Formula, Symmetry, Functional, Remark, Enthalpy of formation [eV atom⁻¹]
SrCaW2O8, I-4, r2SCAN meta-GGA, doubtful: it includes the strain energy of another functional's geometry, -2.87